Relaxed structures from a DFT study of C on Si's site at the Si core of the basal 90° Shockley partial in SiC (P63mc)

They can include metastable forms and reference structures, such as a clean host or a free molecule. Learned potentials proposed many of the starting structures, and made any amorphous part.

The defect in the dipole's cell (C449Si447), relaxed in r2SCAN:
896
Lattice="19.5304 -20.1947 -1.4829 17.7455 20.1947 1.5496 0 0 12.3107" pbc="T T T"
C 7.009 -2.98 -0.085
Si 5.331 -2.254 -0.105
C 19.101 -17.969 -0.04
Si 20.9 -17.345 -0.039
C 20.984 -15.451 -0.014
C 15.688 -15.425 -0.02
Si 17.462 -14.801 -0.013
Si 22.776 -14.827 -0.006
C 17.499 -12.908 0.01
C 22.815 -12.921 0.022
Si 15.735 -12.279 0.011
Si 21.042 -12.287 0.019
Si 26.39 -12.314 0.046
C 10.43 -10.421 0.022
C 15.736 -10.399 0.031
C 21.052 -10.391 0.04
Si 13.963 -9.781 0.032
Si 19.273 -9.76 0.04
Si 24.619 -9.748 0.05
C 8.648 -7.955 0.005
Si 10.42 -7.359 0.038
C 31.802 -5.297 0.024
Si 6.934 -4.854 -0.033
Si 28.172 -4.576 0.035
C 33.723 -2.802 -0.012
C 28.144 -2.617 -0.003
Si 31.955 -2.13 -0.029
C 26.399 -10.396 0.052
C 13.941 -7.902 0.052
C 19.25 -7.864 0.062
C 24.614 -7.832 0.066
C 29.971 -7.82 0.052
Si 15.696 -7.259 0.061
Si 21.022 -7.231 0.068
Si 26.397 -7.178 0.068
C 10.412 -5.509 0.062
C 15.645 -5.376 0.088
C 20.968 -5.34 0.091
C 26.379 -5.259 0.083
Si 12.139 -4.82 0.086
Si 17.393 -4.728 0.094
Si 22.737 -4.694 0.098
C 12.084 -2.934 0.135
C 17.279 -2.835 0.119
C 22.623 -2.801 0.13
Si 15.483 -2.219 0.128
Si 20.797 -2.189 0.124
Si 26.231 -2.087 0.138
C 20.589 -0.305 0.143
Si 18.779 0.322 0.133
Si 10.32 -2.408 0.158
C 15.26 -0.334 0.156
Si 13.431 0.278 0.201
Si 24.089 0.367 0.194
C 25.911 -0.226 0.318
C 9.898 -0.574 0.455
C 8.309 -0.559 1.099
C 29.513 -0.097 1.121
C 4.434 -2.876 1.446
Si 7.889 -2.392 1.441
Si 2.709 -2.214 1.448
C 2.927 -0.318 1.408
Si 4.757 0.292 1.362
Si 31.357 0.406 1.378
C 4.937 2.183 1.427
Si 6.778 2.767 1.437
Si 18.241 -17.333 1.5
C 23.657 -15.471 1.529
C 18.327 -15.441 1.522
Si 14.834 -14.776 1.523
Si 20.11 -14.812 1.528
C 14.858 -12.895 1.547
Si 13.092 -12.276 1.547
Si 7.767 -7.353 1.538
C 7.779 -5.496 1.521
C 30.97 -2.724 1.519
Si 34.66 -2.18 1.519
Si 29.176 -1.997 1.453
C 34.871 -0.288 1.481
Si 36.677 0.335 1.495
C 31.585 2.281 1.487
Si 33.357 2.883 1.503
Si 28.179 2.97 1.496
C 6.821 4.676 1.493
C 28.19 4.832 1.52
Si 29.949 5.439 1.531
Si 10.429 10.443 1.544
C 15.798 12.314 1.529
C 21.099 12.282 1.533
Si 17.583 12.934 1.526
Si 22.871 12.885 1.534
Si 12.237 12.987 1.527
C 17.64 14.827 1.503
C 22.907 14.762 1.51
Si 14.091 15.495 1.5
Si 19.431 15.453 1.498
C 19.549 17.35 1.466
Si 17.805 17.997 1.466
C 20.151 -12.913 1.553
C 25.489 -12.945 1.577
Si 18.383 -12.283 1.553
Si 23.713 -12.295 1.567
C 13.088 -10.409 1.566
C 18.389 -10.394 1.575
C 23.725 -10.389 1.584
Si 11.314 -9.81 1.564
Si 16.614 -9.766 1.575
Si 21.942 -9.755 1.584
Si 27.291 -9.745 1.595
C 11.302 -7.948 1.577
C 16.588 -7.876 1.597
C 21.927 -7.851 1.603
C 27.295 -7.817 1.603
Si 13.054 -7.299 1.593
Si 18.352 -7.243 1.604
Si 23.706 -7.21 1.609
Si 29.077 -7.166 1.59
C 13.019 -5.425 1.621
C 18.295 -5.355 1.628
C 23.664 -5.312 1.631
C 29.086 -5.231 1.575
Si 9.542 -4.919 1.603
Si 14.753 -4.753 1.631
Si 20.054 -4.714 1.635
Si 25.443 -4.647 1.634
Si 30.908 -4.637 1.559
C 21.26 2.227 1.648
C 26.436 2.374 1.645
Si 12.307 2.77 1.65
Si 17.708 2.837 1.643
Si 22.999 2.872 1.647
C 12.24 4.673 1.606
C 17.619 4.726 1.614
C 22.928 4.756 1.611
Si 8.628 5.288 1.561
Si 14.024 5.333 1.605
Si 19.384 5.364 1.609
Si 24.67 5.424 1.595
C 8.637 7.221 1.555
C 13.993 7.241 1.58
C 19.342 7.257 1.584
C 24.647 7.294 1.576
C 29.955 7.311 1.555
Si 12.205 7.867 1.57
Si 17.561 7.88 1.58
Si 22.872 7.891 1.579
Si 28.183 7.915 1.558
C 12.206 9.782 1.551
C 17.551 9.772 1.557
C 22.858 9.763 1.562
Si 15.776 10.411 1.551
Si 21.09 10.395 1.556
Si 26.399 10.376 1.565
C 9.556 -3.088 1.668
C 14.653 -2.86 1.665
C 19.937 -2.821 1.66
C 25.35 -2.749 1.673
Si 12.869 -2.261 1.684
Si 18.129 -2.202 1.659
Si 23.492 -2.16 1.672
C 17.928 -0.316 1.673
C 23.247 -0.28 1.718
Si 16.113 0.309 1.686
Si 21.437 0.337 1.682
C 10.513 2.085 1.65
C 15.944 2.202 1.653
C 12.58 -0.378 1.767
Si 10.707 0.185 1.895
Si 26.642 0.533 1.907
Si 7.491 0.206 2.746
Si 28.827 0.56 2.766
C 5.617 -0.36 2.873
C 32.196 -0.252 2.946
C 19.099 -17.969 3.037
Si 20.899 -17.346 3.038
Si 6.933 -4.854 3.044
C 7.009 -2.98 2.993
Si 5.33 -2.254 2.972
Si 31.949 -2.138 3.044
Si 2.068 0.321 2.955
Si 34.012 0.354 3.005
C 7.686 2.105 2.966
C 2.239 2.213 2.978
C 34.201 2.241 3.04
C 29.016 2.397 3.034
Si 4.054 2.826 2.974
Si 30.77 2.946 3.035
Si 5.931 5.332 3.033
C 14.969 14.847 3.042
C 20.287 14.807 3.043
Si 22.068 15.421 3.039
Si 16.773 15.469 3.038
C 16.887 17.366 3.01
C 20.983 -15.451 3.064
C 15.69 -15.424 3.058
Si 17.463 -14.801 3.065
Si 22.776 -14.827 3.072
C 17.5 -12.908 3.088
C 22.815 -12.922 3.099
Si 15.738 -12.276 3.089
Si 21.042 -12.287 3.097
Si 26.389 -12.314 3.123
C 10.429 -10.421 3.099
C 15.737 -10.397 3.109
C 21.052 -10.391 3.118
C 26.399 -10.395 3.13
Si 13.963 -9.78 3.109
Si 19.273 -9.76 3.118
Si 24.619 -9.747 3.128
C 8.648 -7.955 3.083
C 13.941 -7.901 3.129
C 19.25 -7.863 3.139
C 24.615 -7.83 3.144
C 29.971 -7.82 3.129
Si 10.42 -7.359 3.115
Si 15.697 -7.259 3.139
Si 21.022 -7.231 3.146
Si 26.399 -7.175 3.145
C 10.412 -5.509 3.14
C 31.804 -5.304 3.098
Si 28.175 -4.564 3.108
C 33.721 -2.802 3.062
C 28.161 -2.582 3.066
Si 9.546 2.692 3.14
C 9.529 4.627 3.119
C 25.552 4.824 3.134
C 30.815 4.817 3.067
Si 11.322 5.298 3.135
Si 16.714 5.353 3.147
Si 22.037 5.378 3.147
Si 27.309 5.446 3.079
C 11.312 7.222 3.111
C 16.673 7.253 3.122
C 21.999 7.264 3.122
C 27.301 7.312 3.092
Si 9.532 7.867 3.095
Si 14.886 7.875 3.116
Si 20.223 7.882 3.12
Si 25.525 7.904 3.11
C 9.537 9.791 3.083
C 14.882 9.776 3.093
C 20.208 9.766 3.098
C 25.514 9.767 3.105
Si 13.104 10.422 3.086
Si 18.439 10.404 3.092
Si 23.74 10.382 3.098
C 13.123 12.337 3.067
C 18.456 12.3 3.069
C 23.74 12.256 3.079
Si 20.233 12.918 3.067
Si 14.917 12.95 3.064
C 15.645 -5.375 3.165
C 20.969 -5.339 3.169
C 26.382 -5.253 3.16
Si 12.139 -4.82 3.164
Si 17.393 -4.727 3.171
Si 22.738 -4.693 3.176
C 12.084 -2.935 3.213
C 17.28 -2.835 3.197
C 22.624 -2.799 3.208
Si 10.32 -2.408 3.236
Si 15.484 -2.219 3.206
Si 20.798 -2.188 3.201
Si 26.223 -2.076 3.216
C 15.261 -0.334 3.234
C 20.591 -0.304 3.219
Si 18.781 0.322 3.21
C 13.25 2.171 3.202
C 18.613 2.214 3.186
C 23.874 2.256 3.195
Si 15.025 2.818 3.187
Si 20.366 2.849 3.183
Si 25.578 2.963 3.178
C 14.939 4.711 3.151
C 20.282 4.735 3.153
Si 13.432 0.278 3.279
Si 24.057 0.367 3.281
C 25.844 -0.225 3.393
C 9.898 -0.574 3.533
C 8.309 -0.559 4.177
C 29.616 -0.194 4.355
Si 4.756 0.292 4.44
C 4.433 -2.876 4.523
Si 7.889 -2.392 4.519
Si 2.708 -2.214 4.525
C 2.925 -0.318 4.486
Si 31.401 0.391 4.489
C 4.937 2.183 4.505
Si 6.778 2.767 4.514
C 19.549 17.35 4.544
Si 17.804 17.997 4.543
C 18 19.893 4.516
Si 18.243 -17.332 4.578
C 23.657 -15.472 4.607
C 18.329 -15.441 4.6
Si 14.836 -14.776 4.601
Si 20.11 -14.812 4.606
C 14.859 -12.893 4.624
C 20.152 -12.913 4.631
Si 13.093 -12.272 4.625
Si 18.384 -12.282 4.631
Si 23.713 -12.295 4.644
C 13.089 -10.407 4.644
Si 11.313 -9.81 4.642
Si 7.767 -7.353 4.615
C 7.779 -5.496 4.598
Si 30.919 -4.653 4.637
C 30.991 -2.754 4.6
Si 34.658 -2.182 4.596
Si 29.203 -2.047 4.567
C 34.86 -0.288 4.554
Si 36.671 0.335 4.57
C 31.587 2.277 4.567
Si 33.36 2.883 4.582
Si 28.173 3.016 4.594
C 6.821 4.676 4.571
C 28.184 4.864 4.613
Si 8.628 5.288 4.639
Si 29.952 5.449 4.611
C 8.637 7.221 4.633
C 29.957 7.318 4.633
Si 12.205 7.867 4.648
Si 28.182 7.915 4.635
C 12.206 9.782 4.628
C 17.551 9.772 4.635
C 22.858 9.763 4.64
Si 10.429 10.442 4.621
Si 15.776 10.41 4.628
Si 21.09 10.395 4.634
Si 26.398 10.376 4.643
C 15.798 12.313 4.606
C 21.099 12.282 4.611
Si 17.582 12.934 4.604
Si 22.871 12.885 4.612
Si 12.238 12.984 4.602
C 17.64 14.827 4.581
C 22.907 14.762 4.588
Si 14.09 15.493 4.576
Si 19.431 15.453 4.576
C 25.489 -12.945 4.654
C 18.389 -10.394 4.652
C 23.725 -10.389 4.662
Si 16.614 -9.764 4.653
Si 21.942 -9.754 4.661
Si 27.291 -9.745 4.672
C 11.302 -7.948 4.654
C 16.589 -7.875 4.675
C 21.928 -7.851 4.681
C 27.295 -7.816 4.68
Si 13.054 -7.299 4.67
Si 18.353 -7.242 4.682
Si 23.707 -7.209 4.687
Si 29.077 -7.165 4.666
C 13.019 -5.425 4.699
C 18.296 -5.355 4.706
C 23.665 -5.31 4.709
C 29.088 -5.228 4.651
Si 9.542 -4.919 4.68
Si 14.753 -4.753 4.709
Si 20.055 -4.713 4.713
Si 25.445 -4.644 4.712
C 9.556 -3.088 4.745
C 14.653 -2.86 4.742
C 19.939 -2.82 4.738
Si 18.13 -2.201 4.738
C 10.513 2.085 4.728
C 15.945 2.202 4.731
C 21.256 2.228 4.729
C 26.438 2.385 4.719
Si 12.307 2.77 4.728
Si 17.709 2.836 4.722
Si 22.995 2.874 4.728
C 12.24 4.673 4.684
C 17.62 4.726 4.692
C 22.928 4.758 4.69
Si 14.024 5.333 4.683
Si 19.385 5.363 4.688
Si 24.67 5.427 4.673
C 13.993 7.241 4.657
C 19.343 7.257 4.662
C 24.647 7.297 4.654
Si 17.561 7.88 4.657
Si 22.873 7.891 4.657
C 25.352 -2.746 4.754
Si 12.869 -2.261 4.762
Si 23.49 -2.157 4.753
C 12.58 -0.378 4.845
C 17.931 -0.316 4.752
C 23.227 -0.279 4.808
Si 16.114 0.309 4.764
Si 21.429 0.337 4.766
Si 10.707 0.185 4.972
Si 26.628 0.54 4.969
Si 7.491 0.206 5.823
Si 28.831 0.545 5.882
Si 5.33 -2.254 6.05
C 5.618 -0.361 5.95
C 32.224 -0.259 6.047
Si 2.064 0.321 6.033
C 7.686 2.105 6.044
C 19.099 -17.969 6.116
Si 20.898 -17.346 6.117
C 20.983 -15.451 6.142
C 15.692 -15.423 6.135
Si 17.464 -14.801 6.143
Si 22.776 -14.827 6.15
Si 6.933 -4.854 6.122
C 7.009 -2.98 6.07
C 33.727 -2.808 6.143
Si 31.959 -2.147 6.126
Si 34.023 0.352 6.093
C 2.237 2.213 6.056
C 34.204 2.241 6.119
C 29.016 2.391 6.112
Si 4.054 2.826 6.051
Si 30.772 2.944 6.114
C 30.816 4.817 6.144
Si 5.93 5.332 6.111
C 13.123 12.335 6.145
C 18.456 12.301 6.147
Si 14.917 12.949 6.141
Si 20.233 12.918 6.145
C 14.969 14.846 6.118
C 20.286 14.808 6.121
Si 22.068 15.421 6.117
Si 16.772 15.468 6.115
C 16.885 17.367 6.087
C 17.501 -12.907 6.166
C 22.815 -12.921 6.177
Si 15.738 -12.275 6.167
Si 21.042 -12.286 6.175
Si 26.389 -12.313 6.201
C 10.429 -10.42 6.179
C 15.737 -10.396 6.187
C 21.052 -10.391 6.195
C 26.399 -10.395 6.208
Si 13.963 -9.78 6.187
Si 19.273 -9.76 6.196
Si 24.619 -9.747 6.205
C 8.648 -7.954 6.16
C 13.941 -7.901 6.207
C 19.251 -7.863 6.217
C 24.616 -7.83 6.222
C 29.97 -7.82 6.206
Si 10.42 -7.359 6.193
Si 15.697 -7.259 6.217
Si 21.023 -7.23 6.223
Si 26.399 -7.175 6.223
C 10.412 -5.509 6.218
C 15.645 -5.375 6.243
C 20.97 -5.338 6.247
C 26.383 -5.253 6.239
C 31.808 -5.313 6.179
Si 12.139 -4.82 6.241
Si 17.393 -4.727 6.249
Si 28.177 -4.57 6.191
C 28.169 -2.596 6.157
Si 9.546 2.692 6.218
C 9.529 4.627 6.197
C 14.939 4.711 6.229
C 20.283 4.736 6.232
C 25.552 4.829 6.214
Si 11.322 5.298 6.212
Si 16.714 5.353 6.225
Si 22.038 5.378 6.226
Si 27.305 5.465 6.163
C 11.312 7.223 6.189
C 16.673 7.253 6.199
C 22 7.264 6.201
C 27.298 7.324 6.174
Si 9.531 7.868 6.173
Si 14.886 7.875 6.193
Si 20.223 7.882 6.198
Si 25.523 7.908 6.19
C 9.537 9.791 6.161
C 14.882 9.775 6.171
C 20.209 9.766 6.176
C 25.512 9.769 6.183
Si 13.104 10.421 6.164
Si 18.439 10.404 6.17
Si 23.739 10.383 6.176
C 23.739 12.257 6.156
Si 22.739 -4.692 6.255
C 12.084 -2.935 6.29
C 17.28 -2.835 6.274
C 22.626 -2.797 6.289
Si 10.32 -2.408 6.313
Si 15.484 -2.219 6.284
Si 20.799 -2.187 6.282
Si 26.228 -2.074 6.295
C 15.261 -0.334 6.311
C 20.591 -0.303 6.305
Si 18.781 0.322 6.292
C 13.25 2.171 6.279
C 18.614 2.215 6.266
C 23.875 2.257 6.273
Si 15.025 2.818 6.264
Si 20.367 2.849 6.264
Si 25.577 2.968 6.256
Si 13.432 0.279 6.356
Si 24.059 0.368 6.361
C 25.85 -0.22 6.469
C 9.898 -0.574 6.61
C 8.309 -0.559 7.254
C 29.622 -0.196 7.481
Si 4.756 0.292 7.517
C 4.433 -2.876 7.601
Si 7.889 -2.392 7.596
Si 2.708 -2.214 7.603
C 2.926 -0.318 7.562
C 34.856 -0.288 7.645
Si 31.404 0.39 7.579
C 4.937 2.183 7.582
C 31.591 2.277 7.644
Si 6.778 2.767 7.592
C 6.821 4.676 7.648
C 19.547 17.351 7.622
Si 17.801 17.997 7.621
C 17.992 19.893 7.594
Si 18.242 -17.333 7.657
C 23.657 -15.471 7.684
C 18.327 -15.441 7.679
Si 14.837 -14.774 7.678
Si 20.11 -14.812 7.685
C 14.859 -12.893 7.701
C 20.151 -12.913 7.709
C 25.489 -12.945 7.732
Si 13.094 -12.273 7.703
Si 18.383 -12.283 7.71
Si 23.713 -12.295 7.722
C 13.089 -10.407 7.722
C 18.389 -10.394 7.73
C 23.726 -10.389 7.739
Si 11.314 -9.809 7.72
Si 16.614 -9.766 7.731
Si 21.943 -9.754 7.739
C 11.302 -7.947 7.732
Si 7.767 -7.353 7.693
Si 13.054 -7.299 7.748
Si 29.077 -7.165 7.745
C 7.779 -5.496 7.676
C 29.089 -5.23 7.733
Si 30.92 -4.655 7.715
C 30.994 -2.757 7.68
Si 34.657 -2.182 7.678
Si 29.207 -2.05 7.661
Si 36.669 0.335 7.654
Si 33.362 2.884 7.66
Si 28.173 3.023 7.669
C 28.185 4.87 7.689
Si 8.628 5.288 7.717
Si 29.953 5.452 7.688
C 8.637 7.221 7.711
C 13.993 7.241 7.735
C 19.342 7.257 7.74
C 24.649 7.294 7.735
C 29.957 7.32 7.711
Si 12.205 7.867 7.726
Si 17.561 7.88 7.735
Si 22.874 7.89 7.736
Si 28.182 7.917 7.716
C 12.207 9.782 7.706
C 17.551 9.772 7.713
C 22.858 9.763 7.718
Si 10.429 10.443 7.699
Si 15.776 10.41 7.706
Si 21.09 10.395 7.711
Si 26.398 10.377 7.721
C 15.797 12.314 7.684
C 21.099 12.282 7.689
Si 17.582 12.934 7.681
Si 22.871 12.885 7.69
Si 12.239 12.98 7.682
C 17.639 14.827 7.658
C 22.907 14.762 7.665
Si 14.093 15.489 7.655
Si 19.43 15.453 7.654
Si 27.291 -9.745 7.75
C 16.588 -7.876 7.753
C 21.929 -7.85 7.759
C 27.295 -7.816 7.758
Si 18.352 -7.243 7.759
Si 23.708 -7.208 7.764
C 13.019 -5.425 7.776
C 18.296 -5.355 7.783
C 23.667 -5.309 7.787
Si 9.542 -4.919 7.758
Si 14.753 -4.753 7.786
Si 20.055 -4.714 7.79
Si 25.448 -4.641 7.792
C 9.557 -3.088 7.823
C 14.653 -2.86 7.82
C 19.937 -2.821 7.816
C 25.359 -2.74 7.836
Si 12.869 -2.261 7.839
Si 18.129 -2.202 7.815
Si 23.497 -2.156 7.834
C 17.928 -0.316 7.83
Si 16.113 0.309 7.842
C 10.513 2.085 7.805
C 15.944 2.202 7.809
C 21.263 2.228 7.809
C 26.44 2.391 7.795
Si 12.307 2.77 7.805
Si 17.708 2.837 7.8
Si 23.003 2.872 7.81
C 12.239 4.673 7.761
C 17.619 4.726 7.769
C 22.93 4.756 7.771
Si 14.023 5.333 7.761
Si 19.385 5.364 7.765
Si 24.674 5.422 7.756
C 12.58 -0.378 7.922
C 23.251 -0.277 7.899
Si 21.44 0.337 7.851
Si 10.707 0.185 8.05
Si 26.642 0.548 8.046
Si 7.491 0.206 8.901
C 5.617 -0.36 9.027
Si 28.825 0.575 8.98
C 7.009 -2.98 9.148
Si 5.33 -2.254 9.127
Si 2.068 0.321 9.11
C 7.686 2.105 9.122
C 2.239 2.213 9.133
Si 4.054 2.826 9.129
C 19.101 -17.969 9.193
Si 20.9 -17.345 9.194
C 20.984 -15.451 9.219
C 15.689 -15.424 9.214
Si 17.463 -14.801 9.221
Si 22.776 -14.827 9.227
C 17.499 -12.908 9.244
Si 15.736 -12.279 9.246
C 8.648 -7.954 9.238
Si 6.933 -4.854 9.2
C 33.721 -2.803 9.224
C 28.177 -2.586 9.245
Si 31.948 -2.142 9.21
C 32.187 -0.255 9.151
Si 34.008 0.353 9.184
C 34.201 2.241 9.199
C 29.022 2.412 9.18
Si 30.777 2.95 9.189
C 30.818 4.821 9.22
Si 5.931 5.333 9.188
Si 27.311 5.454 9.247
C 9.537 9.791 9.239
C 14.882 9.775 9.249
Si 13.104 10.421 9.243
Si 18.438 10.404 9.248
C 13.123 12.335 9.225
C 18.456 12.301 9.224
C 23.74 12.256 9.234
Si 14.917 12.949 9.22
Si 20.233 12.918 9.223
C 14.969 14.846 9.199
C 20.286 14.808 9.198
Si 22.068 15.421 9.195
Si 16.772 15.469 9.194
C 16.885 17.367 9.167
C 22.815 -12.921 9.255
Si 21.042 -12.286 9.253
Si 26.39 -12.314 9.279
C 10.43 -10.42 9.256
C 15.736 -10.399 9.266
C 21.053 -10.391 9.273
C 26.4 -10.395 9.285
Si 13.963 -9.781 9.266
Si 19.273 -9.76 9.274
Si 24.62 -9.747 9.283
C 13.941 -7.902 9.285
C 19.251 -7.864 9.295
C 24.616 -7.829 9.299
C 29.971 -7.821 9.285
Si 10.42 -7.359 9.271
Si 15.696 -7.259 9.295
Si 21.023 -7.231 9.301
Si 26.4 -7.174 9.301
C 10.412 -5.509 9.295
C 15.645 -5.376 9.321
C 20.969 -5.339 9.324
C 26.386 -5.252 9.317
C 31.805 -5.305 9.262
Si 12.139 -4.82 9.319
Si 17.393 -4.728 9.327
Si 22.738 -4.693 9.332
Si 28.182 -4.565 9.274
C 18.614 2.214 9.343
Si 9.546 2.692 9.295
Si 15.024 2.818 9.342
Si 20.367 2.849 9.34
Si 25.597 2.952 9.343
C 9.529 4.627 9.274
C 14.939 4.711 9.306
C 20.282 4.736 9.309
C 25.559 4.817 9.3
Si 11.322 5.298 9.29
Si 16.713 5.354 9.302
Si 22.037 5.379 9.303
C 11.312 7.222 9.267
C 16.673 7.253 9.277
C 21.999 7.265 9.278
C 27.301 7.317 9.256
Si 9.531 7.868 9.25
Si 14.886 7.875 9.271
Si 20.223 7.882 9.275
Si 25.525 7.906 9.269
C 20.208 9.766 9.254
C 25.513 9.768 9.261
Si 23.74 10.383 9.254
C 12.084 -2.934 9.368
C 17.279 -2.835 9.352
C 22.624 -2.8 9.364
Si 10.32 -2.408 9.391
Si 15.484 -2.219 9.361
Si 20.798 -2.189 9.358
Si 26.242 -2.069 9.379
C 15.26 -0.334 9.389
C 20.589 -0.305 9.38
Si 13.431 0.278 9.434
Si 18.78 0.322 9.368
C 13.249 2.171 9.357
C 23.89 2.255 9.358
Si 24.099 0.368 9.46
C 25.925 -0.209 9.59
C 9.898 -0.574 9.688
C 8.309 -0.559 10.332
C 2.927 -0.318 10.64
Si 4.757 0.292 10.595
Si 18.244 -17.332 10.735
C 4.434 -2.876 10.678
Si 7.889 -2.392 10.674
Si 2.709 -2.214 10.68
C 34.87 -0.288 10.717
C 29.487 -0.073 10.725
Si 36.676 0.335 10.728
Si 31.357 0.409 10.685
C 4.937 2.183 10.66
C 31.59 2.283 10.721
Si 6.778 2.767 10.67
Si 33.361 2.884 10.739
C 6.821 4.676 10.726
C 17.64 14.827 10.736
C 22.907 14.762 10.743
Si 14.091 15.493 10.734
Si 19.431 15.453 10.732
C 19.549 17.35 10.699
Si 17.804 17.997 10.7
C 17.999 19.893 10.671
C 23.657 -15.471 10.762
C 18.328 -15.441 10.756
Si 14.826 -14.789 10.756
Si 20.11 -14.812 10.762
C 14.853 -12.903 10.78
C 20.152 -12.913 10.786
C 25.489 -12.945 10.81
Si 13.091 -12.276 10.782
Si 18.383 -12.283 10.787
Si 23.713 -12.295 10.799
C 13.088 -10.409 10.8
C 18.389 -10.394 10.808
C 23.726 -10.389 10.816
Si 11.314 -9.81 10.798
Si 16.614 -9.766 10.809
Si 21.943 -9.755 10.816
Si 27.291 -9.745 10.828
C 11.302 -7.948 10.81
C 16.588 -7.876 10.83
C 21.928 -7.851 10.836
C 27.295 -7.817 10.836
Si 7.767 -7.353 10.771
Si 13.054 -7.299 10.826
Si 18.352 -7.243 10.837
Si 23.707 -7.21 10.842
Si 29.078 -7.167 10.822
C 7.779 -5.496 10.754
C 29.088 -5.233 10.811
Si 9.542 -4.918 10.835
Si 30.909 -4.638 10.794
C 30.969 -2.724 10.761
Si 34.66 -2.18 10.755
Si 29.171 -2 10.774
Si 28.2 3.001 10.756
C 12.239 4.673 10.839
C 17.619 4.726 10.847
C 22.928 4.757 10.846
C 28.193 4.85 10.778
Si 8.628 5.288 10.794
Si 14.023 5.333 10.838
Si 19.384 5.364 10.843
Si 24.671 5.424 10.831
Si 29.954 5.446 10.766
C 8.637 7.221 10.788
C 13.993 7.241 10.813
C 19.342 7.257 10.817
C 24.647 7.295 10.81
C 29.957 7.315 10.789
Si 12.205 7.867 10.804
Si 17.56 7.88 10.813
Si 22.872 7.891 10.813
Si 28.183 7.916 10.794
C 12.207 9.782 10.784
C 17.551 9.772 10.79
C 22.858 9.763 10.796
Si 10.429 10.442 10.777
Si 15.776 10.41 10.784
Si 21.09 10.395 10.789
Si 26.399 10.377 10.798
C 15.797 12.313 10.763
C 21.099 12.282 10.766
Si 17.582 12.934 10.759
Si 22.871 12.885 10.767
Si 12.238 12.983 10.762
C 13.019 -5.425 10.854
C 18.295 -5.356 10.861
C 23.665 -5.311 10.863
Si 14.753 -4.753 10.864
Si 20.054 -4.715 10.867
Si 25.444 -4.645 10.867
C 9.557 -3.088 10.901
C 14.653 -2.86 10.898
C 19.937 -2.822 10.893
C 25.353 -2.746 10.907
Si 12.869 -2.261 10.917
Si 18.129 -2.202 10.893
Si 23.494 -2.161 10.907
C 17.927 -0.317 10.907
Si 16.112 0.309 10.919
Si 21.437 0.336 10.921
C 10.512 2.085 10.883
C 15.944 2.202 10.886
C 21.262 2.227 10.884
C 26.478 2.359 10.889
Si 12.307 2.77 10.883
Si 17.708 2.837 10.877
Si 23.001 2.873 10.883
C 12.58 -0.378 11
C 23.243 -0.283 10.965
Si 10.707 0.185 11.127
Si 26.793 0.552 11.227
Si 7.492 0.206 11.979
C 28.817 0.629 12.026
C 5.618 -0.36 12.105
C 32.231 -0.25 12.202
Si 2.069 0.321 12.188
Si 34.027 0.355 12.249
C 7.686 2.105 12.199
C 2.239 2.213 12.211
C 29.009 2.219 12.234
Si 4.055 2.826 12.207
C 16.887 17.366 12.244
C 34.205 2.243 12.275
Si 30.753 2.908 12.264
C 30.798 4.791 12.298
Si 5.931 5.333 12.266
Si 27.308 5.455 12.319
C 11.312 7.222 12.344
C 27.299 7.317 12.33
Si 9.532 7.867 12.328
Si 14.886 7.875 12.349
Si 25.524 7.907 12.344
C 9.537 9.791 12.316
C 14.882 9.776 12.327
C 20.208 9.767 12.331
C 25.513 9.768 12.338
Si 13.104 10.422 12.321
Si 18.439 10.404 12.325
Si 23.74 10.383 12.331
C 13.123 12.337 12.303
C 18.456 12.301 12.302
C 23.74 12.256 12.312
Si 20.233 12.918 12.3
Si 14.917 12.95 12.298
C 14.969 14.847 12.276
C 20.287 14.807 12.276
Si 22.068 15.421 12.273
Si 16.773 15.469 12.271
C 13.249 2.171 12.435
C 18.613 2.214 12.42
C 23.887 2.256 12.425
Si 9.546 2.692 12.373
Si 15.024 2.818 12.42
Si 20.366 2.849 12.416
Si 25.591 2.96 12.414
C 9.53 4.627 12.352
C 14.939 4.711 12.384
C 20.281 4.736 12.386
C 25.554 4.822 12.367
Si 11.322 5.298 12.368
Si 16.713 5.354 12.38
Si 22.036 5.379 12.38
C 16.673 7.253 12.355
C 21.999 7.265 12.355
Si 20.222 7.882 12.353
C 18 19.893 13.749
